Simulation summary

Within PBE, Be2K2AsP (P-6m2, hexagonal) is found to have a formation energy from the elements of -0.42 eV/atom. ordered PtGe0.25Si0.75 (Pm, monoclinic) was studied in PBE+rVV10L (remark: doubtful: it includes the strain energy of another functional's geometry), where its formation energy from the elements equals -0.62 eV/atom. K2LiOs2O6 (R-3) was studied in PBE, where its formation energy from the elements equals -1.25 eV/atom. Within LDA, ordered Sn0.5Si0.5C (P3m1, trigonal) is found to have a formation energy from the elements of 0.45 eV/atom.